First-principles data

formula; space group; case; functional; remark; excess energy per unit surface area vs. the bulk and free H2 molecules [J/m2]
Sn2SiGe3; #156; (11-20) surface, 8.5 Å film, hydrogen-capped; WC; doubtful: it includes the strain energy of another functional's geometry; 0.200